{"compound": "SiO₂ on Si₀.₇₅Ge₀.₂₅(001) biaxially strained to the Si lattice constant", "system": "Ge atom (bonded to 2 Si at 2.38 to 2.39 Å and 1 Ge at 2.42 Å; 2.3 Å from the defect's centre; 7.7 Å into the Si0.75Ge0.25 from the other interface) at a Si vacancy (charge -1; spin moment 1 μB; 8.9 Å into the Si0.75Ge0.25 from the interface) in a stack", "method": "HSE06 hybrid DFT", "remark": "one small model of the interface; the alloy is an ordered stand-in", "intrinsic-atomic-orbital (IAO) charge of Ge (ground state) [e]": -0.10}
{"compound": "4H-SiC", "space_group": "P6₃mc", "system": "Si-Si pair (SiC–SiC), lowest-energy configuration for each charge state", "method": "HSE06 hybrid DFT", "remark": "not checked against measurements", "change in formation energy at a hydrostatic volume change of -1.5% (charge 0) [meV]": 674, "change in formation energy at a hydrostatic volume change of +1.5% (charge 0) [meV]": -658, "change in formation energy at -2% biaxial strain in the (001) plane (charge 0) [meV]": 1689, "change in formation energy at +2% biaxial strain in the (001) plane (charge 0) [meV]": -1601, "change in formation energy at -1% strain under uniaxial stress along [100] in the most favourable orientation (charge 0) [meV]": 323, "change in formation energy at +1% strain under uniaxial stress along [100] in the most favourable orientation (charge 0) [meV]": -331}
{"compound": "bare Ir(111)", "system": "ordered monolayer of the thiol C11H24S (R-SH → RS* + ½ H2, R = undecyl)", "method": "optB88-vdW on rev-vdW-DF2 geometries", "remark": "not checked against measurements; a thicker slab probably binds a little more strongly; a small difference, which magnifies errors", "reaction energy per added molecule (on going from 3.93 to 4.49 per nm², negative if favourable) [eV]": -2.3, "reaction energy per added molecule (on going from 4.49 to 5.24 per nm², negative if favourable) [eV]": -1.7}
{"compound": "the aqueous cleavage of the Si-O bond of Si(OSiH3)(OH)2-OH (a cluster model of SiO2) by water", "system": "3 further explicit waters, in pure water, associative path", "method": "ωB97M-V/SMD//B3LYP-D4", "remark": "this method missed its lab check", "Gibbs energy barrier at 25 °C (largest rise from the reactants or any minimum reached first) [kJ/mol]": 84.8, "log10 of the Eyring rate per bond in s⁻¹ (25 °C, in pure water)": -2.1}